First-principles data

CuAu-type InGaAs2, C_As by r²SCAN+rVV10 with HSE06 band edges => acceptor level (-/0) above Ev 0.02 eV, acceptor level (-/0) below Ec 0.68 eV
SmAuGe(10-12) slab (P6_3mc), outermost layer half a plane of Au, subsurface Ge and 2 Sm by r2SCAN => vacuum work function 3.37 eV
Cd4SeS3 (Pmn21), Li on Cd's site, site 2a at 0 0.16 0, in the growth that favours it most by r²SCAN+rVV10 with HSE06 band edges (remark: further charges may be stable) => formation energy with the Fermi level at midgap 0.44 eV
HfTi7N8(111) slab (Fm-3m), outermost layer half a plane of Ti, subsurface 4 N by r2SCAN => vacuum work function 3.74 eV
PdSe (P42/mbc), interstitial Cu, in the growth that favours it most by r²SCAN with HSE06 band edges => formation energy with the Fermi level at midgap 0.03 eV
SrNb8O14 (Pbam), (010) surface, ending in O over O and 2 Nb and, on the other side, ending in 2 O over 2 Nb and 4 O by r2SCAN => mean E_surf 1.79 J/m2, mean tensile surface stress τ (in-plane average) 0.5 N/m
CdTe (P6422), Te on Cd's site by HSE06 => double donor level (+/2+) above Ev 0.15 eV, double donor level (+/2+) below Ec 0.77 eV, donor level (0/+) above Ev 0.39 eV, donor level (0/+) below Ec 0.53 eV
BaYCuTe2Se (Cmcm), La on Ba's site, in the growth that favours it most by r²SCAN+rVV10 with HSE06 band edges => formation energy with the Fermi level at midgap 0.46 eV
Cu2WO4 (P-1), Gd_Cu, Wyckoff site 2i, x = 0.22, y = 0.7, z = 0.4 by r²SCAN with HSE06 band edges (remark: further charges may be stable) => luminescence band width at room temperature for capture of a hole by the defect with charge +1 0.38 eV
Y2MgGe2 (P4/mbm) by r2SCAN => heat of formation -0.88 eV per atom
diamond cubic silicon, (Sb_Si + Se_Si) complex by HSE06 => double donor level (+/2+) above Ev 0.02 eV, double donor level (+/2+) below Ec 1.12 eV, donor level (0/+) above Ev 1.02 eV, donor level (0/+) below Ec 0.12 eV
HZO (Pc), (La_Hf + La_Hf) complex, ordered alloy by HSE06 (remark: the host may rearrange around La_Hf–La_Hf(0); La_Hf–La_Hf can rearrange into a lower defect) => metastable donor level (0/+) above Ev 0.53 eV, metastable donor level (0/+) below Ec 5.05 eV, metastable acceptor level (-/0) above Ev 1.36 eV, metastable acceptor level (-/0) below Ec 4.22 eV
Rh5Al6(100) slab (Immm), outermost layer Rh5Al6, subsurface Rh5Al6 by r2SCAN => specific surface energy 1.88 J/m2
Pt8In2As (P4/mmm), (101) surface, ending in half a plane of Pt over Pt and Pt by r2SCAN => azimuthally averaged tensile surface stress 1.5 N/m
SrRh2B2(111) slab (Fddd), outermost layer Sr, subsurface B by r2SCAN => azimuthally averaged tensile surface stress 1.8 N/m
BaSr3F8 (Pm-3m), Vac_Ba by r²SCAN with HSE06 band edges (remark: further charges may be stable) => double acceptor level (2-/-) above Ev 3.24 eV, double acceptor level (2-/-) below Ec 5.39 eV